First-principles data

At the DFT-r2SCAN level, Li2MnO2F (Cc, #9) (biaxially strained by +2% in the (001) plane) shows a largest spin moment on one atom of 3.350 μB.
At the mBJ level, WMoO4 (P-6m2) shows a mean electron mass of 0.67 m_e.